DFT results

We ran transition-state theory on r²SCAN+rVV10 with PBEsol's prefactor on an isolated W adatom on Ru(0001) with 25% Mn in the top layer (remark: not checked against measurements; the added element's arrangement is assumed) and found that its rate per path of hopping in the easiest direction (25 °C) is 1.7e-12 s⁻¹, its rate per path of hopping in the easiest direction (100 °C) is 1.2e-07 s⁻¹, its rate per path of hopping in the easiest direction (250 °C) is 0.044 s⁻¹ and its rate per path of hopping in the easiest direction (400 °C) is 52 s⁻¹. We ran transition-state theory on RPBE with r²SCAN+rVV10's prefactor on an isolated Mo adatom on Cu(111) with 25% Au in the top layer (remark: not checked against measurements; the saddle is unconfirmed; the added element's arrangement is assumed) and found that its rate per path of hopping in the easiest direction (25 °C) is 3.1e+09 s⁻¹, its rate per path of hopping in the easiest direction (100 °C) is 1.1e+10 s⁻¹ and its rate per path of hopping in the easiest direction (250 °C) is 4.7e+10 s⁻¹. When the Mo adatom on pseudomorphic 2 ML Ag/W(110) is calculated with transition-state theory on RPBE with r²SCAN+rVV10's prefactor (remark: not checked against measurements; the added element's arrangement is assumed), the rate per path of hopping in the easiest direction (25 °C) is 3.1e+08 s⁻¹, the rate per path of hopping in the easiest direction (100 °C) is 1.8e+09 s⁻¹, the rate per path of hopping in the easiest direction (250 °C) is 1.4e+10 s⁻¹ and the rate per path of hopping in the easiest direction (400 °C) is 4.2e+10 s⁻¹. We ran transition-state theory on RPBE with r²SCAN+rVV10's prefactor on an isolated W adatom on Mo(110) with 25% Ni in the top layer (remark: not checked against measurements; the added element's arrangement is assumed) and found that its rate per path of hopping in the easiest direction (25 °C) is 3.6e-07 s⁻¹, its rate per path of hopping in the easiest direction (100 °C) is 0.0022 s⁻¹, its rate per path of hopping in the easiest direction (250 °C) is 46 s⁻¹ and its rate per path of hopping in the easiest direction (400 °C) is 11000 s⁻¹.